DFT results

Formula & Symmetry & System & expt. & Theory & Remark & Result \\
\hline
CuScSeTe & R3m, no. 160 & - & - & HSE & - & calculated Eg (direct) 1.785 eV \\
thallium arsenic selenide & R3m, no. 160 & +1.5% uniaxial strain along [1-100] & unstrained Tl3AsSe3 (R3m): band gap 1.3 eV & rev-vdW-DF2 & - & calculated Eg (direct) 0.573 eV \\
C6H4F8N2O6 & P-1, no. 2 & +1.6% biaxial strain in the (100) plane, other dimensions held & - & vdW-DF-C09 & - & calculated VBM–CBM gap 4.24 eV \\
Co3Ir2Si5 & C2/m & +1.6% uniaxial strain along [100] & - & PBEsol+DMFT & - & max. long-lived d moment (PM state) 0.220 μB; largest instantaneous d-shell moment m_inst 1.363 μB; ratio of the quasiparticle effective mass to the band mass 1.230 \\
BaMoSbO6 & P-31c, no. 163 & - & - & r²SCAN & - & density of states within about 0.4 eV of the Fermi energy 0.256 states/eV per atom \\
TiSnPt3Se10 & P3m1 & - & - & MS-PBEl & doubtful: it includes the strain energy of another functional's geometry & E_f -0.49 eV per atom \\
Pt7Cu & Fm-3m, no. 225 & +3% biaxial strain in the (001) plane & - & optB88-vdW & - & density of states within about 0.2 eV of the Fermi energy 1.334 states/eV per atom \\
Pt2GaS3 & Cm & on the lattice of Ni2GaS3 & - & HSE & - & calculated VBM–CBM gap 0.00 eV \\
PtCu6In & P-6m2, no. 187 & - & - & BEEF-vdW & - & atomic volume 14.0 Å^3/atom \\
Cd2Fe3Ge & R-3m, no. 166 & - & - & WC & - & magnetic moment 1.04 μ_B/atom \\
InAl5NAs5 & Pmm2, no. 25 & - & - & GGA-PBEsol & - & mh* (harmonic average over directions) 0.254 m_e; VRH shear modulus G 40.06 GPa; Young's modulus (Voigt–Reuss–Hill average) 102.9 GPa; Poisson's ratio (Hill) 0.285; Vickers hardness HV from an empirical formula 6.048 GPa \\
uranium(V,VI) oxide & Cmmm, no. 65 & started as Cmmm & - & BEEF-vdW & - & maximum local spin moment 0.779 μB \\
BaVS3 & Pm-3m & at 4 GPa & - & mBEEF & - & density of states within about 0.2 eV of the Fermi energy 0.683 states/eV per atom; spin polarization near EF 91.66 % \\
FePdS2 & P-6m2 & at 8 GPa & - & HSE & - & calculated VBM–CBM gap 0.00 eV \\
Zr2B3 & Cmcm, no. 63 & - & - & PET-MAD-S 1.6 (machine-learned potential) & - & bulk modulus 173 GPa \\
CoAu3 & Pm-3m, no. 221 & on the lattice of CoPt3 & - & PET-OMat-S (machine-learned potential) & - & bulk modulus 242 GPa \\